DFT results

Ta3Ti2N5 [P-6m2]
functional: DFT (r2SCAN)
remark: doubtful
formation energy per atom: -1.45 eV atom⁻¹

NbPtAl2 [P4/mmm], +0.75% uniaxial strain along [001]
functional: DFT (PBEsol)
average volume per atom: 15.3 Å3/atom

cubic K2TiTeO6 [Fm-3m]
functional: DFT (r2SCAN)
remark: without LO-TO splitting
highest-frequency Γ mode without LO–TO splitting: 825 cm^-1

orthorhombic WGe3O8 [Immm]
functional: DFT-LDA
remark: doubtful: it includes the strain energy of another functional's geometry
formation energy referenced to the P42/mnm phases of GeO2 and WO2: 77.70 meV/atom

Sc2InN3 [P-3m1]
functional: LAK
calculated Eg (direct): 2.676 eV

Au4Cr [I4/m]
functional: SevenNet-l3i5 (machine-learned potential)
remark: not the ground state; without LO-TO splitting
highest-frequency Γ mode without LO–TO splitting: 136 cm^-1

cubic LaRu [Pm-3m]
functional: PET-OMAD-S (machine-learned potential)
average volume per atom: 21.1 Å3/atom

trigonal MgZn2SeTe2 [P3m1], +1.2% strain applied along the [0001] axis
functional: DFT (r2SCAN)
average κL at 300 K: 6.549 W/m·K
κL perpendicular to c at 300 K: 6.663 W/m·K
lattice thermal conductivity κL along c at 300 K: 6.319 W/m·K
direction-averaged lattice contribution to the thermal conductivity at 300 K with every element isotopically pure: 6.766 W/m·K